LDA gives Mg2Cu [P-3m1] an electronic density of states near the Fermi level (within about 0.2 eV) of 0.352 states/eV per atom.